Computed values

Cs2AgBiBr6 (space group Fm-3m) was studied in HSE06+D3 (remark: the highest of several), where its zone-center LO phonon frequency equals 187 cm⁻¹.